Calculated properties

Calculations on a Ti atom (bonded to 4 O) of gaseous tetramethoxotitanium (Ti(OMe)4) (isolated molecular species) with r2SCAN+rVV10 yield a r(Ti-O) of 1.80 angstrom.